DFT results

* Cu12Co2Te13 in P1: r2SCAN rigidity modulus 10 GPa, elastic modulus 25 GPa
* wurtzite InAs in P63mc: r2SCAN+rVV10 rigidity modulus 28 GPa, elastic modulus 72 GPa; vs experiment: InAs (F-43m): shear modulus = 30.5 GPa (isotropic average), Young's modulus = 74 GPa
* CsLa3SnTe3 in Pmmn: r2SCAN+rVV10 rigidity modulus 20 GPa, elastic modulus 51 GPa
* Na2FeO4 in Fd-3m: r2SCAN+U rigidity modulus 32 GPa, elastic modulus 82 GPa